Computed values

1. GaF3(01-12) with one added GaF3 unit, ligand transfer F* + Hhfac → hfac* + HF, which hands hfac to the added Ga atom (originally bonded to 6 F), 2.01 nm² cell: HSE06-D3(BJ)//r2SCAN+rVV10 (remark: not checked against measurements) adsorption energy before reaction (negative if bound) -0.68 eV, energy of the separated products relative to the separated reactants, in the most stable surface configuration found -0.49 eV
2. β-Si3N4(0001) functionalized with NH2 at 6.0/nm² and NH at 6.0/nm², band of the symmetric Mo-Cl stretch of Cl bonded to Mo (one mode per cell) at the reacting site before the step N-MoCl4* + NH3 → N-MoCl3(NH2)* + HCl (earlier: MoCl5 binds at N-H and loses Cl as HCl; one surface proton had also moved), 1.5 nm² supercell: GGA-PBEsol (remark: not checked against measurements; less sure, as it couples to atoms that were held) infrared intensity per cell for polarization perpendicular to the surface 13 km/mol
3. reaction AlH2(hfac)* → AlH(hfac)* + H* on Al/Cu-terminated θ-CuAl2(101), hfac: hexafluoroacetylacetonate: harmonic transition-state theory on rev-vdW-DF2 (remark: this method missed its lab check on barriers; the barrier may be too low, as DFT didn't follow the whole path) log₁₀ of the forward rate constant k_f (s⁻¹) at 200 °C 9.2, log₁₀ of the forward rate constant k_f (s⁻¹) at 300 °C 9.9, log₁₀ of the forward rate constant k_f (s⁻¹) at 400 °C 10.3, log10 of the reverse rate constant in s⁻¹ at 300 °C, per site at unit coverages 6.9, reactive sticking coefficient at 300 °C (log10) 0.0
4. grain boundary diffusion of Si in bcc W along the Σ5(210)[001] symmetric tilt boundary: r²SCAN (remark: this method missed its lab check; may depend on the cell's width) E_m(Si_W–V_W) along [001] 2.24 eV, E_m(Si_W–V_W) along [1-20] 3.32 eV, migration activation energy E_m of interstitial(cy) Si parallel to [001] 1.53 eV
5. a shorted capacitor of wurtzite Zn0.67Mg0.33O (0001) between Si-ended CoSi2(111) electrodes, 8 cation planes thick, ordered alloy with zigzag chains of the rarer cation, fluorite-type CoSi2 strained to fit the film, single domain, planes counted from the interface that the polarization points away from: r2SCAN+rVV10 (remark: not checked against measurements; an electrode reconstructed; an interface reacted) mean Bader charge per cation in cation plane 1 1.29 e, mean Bader charge per cation in cation plane 2 1.40 e, mean Bader charge per cation in cation plane 3 1.41 e, mean Bader charge per cation in cation plane 4 1.41 e, mean Bader charge per cation in cation plane 5 1.41 e, mean Bader charge per cation in cation plane 6 1.41 e
6. indium gallium oxide (amorphous, 1 In per 1 Ga), O atom (bonded to 2 In and 1 Ga at 1.91 to 2.12 Å) (the lower in coupling of 2 such), defect-free, melt-quenched sample 8: HSE06 on r2SCAN geometries (remark: such values missed their lab check; a learned potential made the glass) C_Q (e²qQ/h) of ¹⁷O 4.08 MHz
7. Si-I, Na–Pt complex (Na_i–Pt_Si), charge 0, spin 1/2, about C1 symmetry, nucleus: Si with 3 Si at 2.28 to 2.50 Å, 1 Pt at 2.37 Å and 1 Na at 2.56 Å, 2.37 Å from the atom with the most spin: HSE (remark: the ground state is unsure) integrated spin magnetization in the atom's Voronoi volume 0.053 electrons, s-orbital spin population in the atom's PAW sphere 0.003 electrons, p-projected spin magnetization within the atom's PAW sphere 0.012 electrons, d-projected spin magnetization within the atom's PAW sphere 0.003 electrons
8. initially clean ZrN(100) after adsorption of 1.2 H atoms per nm², removal of one surface atom as ZrH(g), surface unit cell of 0.84 nm²: rev-vdW-DF2//r2SCAN+rVV10 (remark: not checked against measurements; an upper bound) removal energy at the easiest site found, with any ligands taken from the surface 8.97 eV